{"formula": "As₅Ga₂In₄Sb", "sg": "P3m1", "xc": "DFT-PBE", "formation energy from the elements [eV per atom]": -0.24}
{"formula": "Al₅Ni₂", "sg": "P6₃/mmc", "xc": "DFT-PBEsol", "formation energy from the elements [eV per atom]": -0.43}
{"formula": "LaO₄Ta", "sg": "P2/c", "xc": "DFT-PBEsol", "formation energy from the elements [eV per atom]": -3.34}
{"formula": "TiW₁₂Zr", "sg": "Cmmm", "xc": "DFT-PBEsol", "formation energy from the elements [eV per atom]": 0.01}
{"formula": "Cd₂S₃Te₃Zn₄", "sg": "Cm", "xc": "DFT-r2SCAN", "formation energy from the elements [eV per atom]": -0.68}
{"formula": "AlB3As4", "sg": "P-43m", "xc": "DFT-PBEsol", "formation energy from the elements [eV per atom]": 0.08}
{"formula": "GaInSb₂Se₄Te₂", "sg": "Cm", "xc": "PET-OMAD-S (machine-learned potential)", "remark": "doubtful: it includes the strain energy of another functional's geometry", "formation energy from the elements [eV per atom]": -0.28}
{"formula": "ClK₂Na₂P", "sg": "Pmn2₁", "xc": "PET-OMat-S (machine-learned potential)", "formation energy from the elements [eV per atom]": -0.83}